{"formula": "MoC", "sg": "P-6m2", "case": "dissolved Rh, Δμi ≤ 0 and vacancy E_f ≥ 0 as the only bounds on the rich limits, no limits from other compounds", "xc": "r2SCAN", "remark": "this method missed its lab check; this route is in doubt", "equilibrium activation energy Q for diffusion via C vacancies in the Mo-rich limit, measured from its lowest-energy site [eV]": 7.72, "Q (V_C mechanism, equilibrium, C-rich, from the most stable site) [eV]": 9.01}